Compound & Functional & Remark & ΔrH(298 K) [kJ/mol] & Entropy of reaction at 298 K and 1 bar [J/(mol K)] \\
\hline
gas-phase reaction SiI3N(C(CH3)(NCH(CH3)2))(CH(CH3)2) → CH3CH(CH3)NC(CH3)NC(CH3)CH3 + SiHI3 & PBE0-D3(BJ) & not checked against measurements & 180.7 & 213 \\